Calculated properties

Task: estimate the HSE06+D3(BJ) result for rhombohedral Hf3SeS5 (space group R3, no. 146).
Answer: electron band mass 0.55 mₑ

Task: estimate the DFT-PBEsol result for orthorhombic ZnAlNO (space group Pca21, no. 29).
Answer: electron band mass 0.28 mₑ